DFT results

HSE run on Sb2OSe2 (Cmc21) finished: theoretical VBM–CBM gap = 0.84 eV